DFT results

| Crystal | Symmetry | System | Theory | Remark | Result |
|---|---|---|---|---|---|
| V_O at a (21-30) 180° domain wall in wurtzite ZnO | - | an IDB* with a kink every 2½ cells, whose step moves those kinks, charge +2, one defect per 89 Å² of wall | HSE06 on r2SCAN+rVV10 geometries | not checked against measurements; uncorrected for its images' field, which can attract the wall | binding energy of the defect to the domain wall, positive for attraction 0.228 eV; absolute difference in defect energy between the two domains 0.000 eV |
| clean Ru(0001) | - | ordered monolayer of the carboxylic acid C13H26O2 (R-COOH → RCOO* + ½ H2, R = dodecyl), 4.54 molecules per nm², 2 per cell | optB88-vdW on rev-vdW-DF2 geometries | not checked against measurements | energy change per molecule on reaction of the gas with the uncoated surface (negative if energy is released) -2.82 eV |
| HfO2 on InGaZn4O7 (both amorphous) | - | Zn atom (bonded to 4 O at 1.97 to 2.07 Å; 6.1 Å into the amorphous InGaZn4O7 from the interface) in a stack | HSE | one small model of the interface | zinc partial atomic charge (IAO scheme, ground state) 1.50 e |
| CoSi2 | No. 225 | freestanding (111) thin film (t = 3.07 nm), 30 atomic layers, both faces Si-terminated and cut 0.77 Å above the next Co layer, with 8.2 O atoms/nm² adsorbed in an ordered layer on the top face | RPBE on rescaled r2SCAN geometries | not checked against measurements | adsorption energy per O atom relative to ½ O2 (negative = bound, no ZPE) -2.21 eV |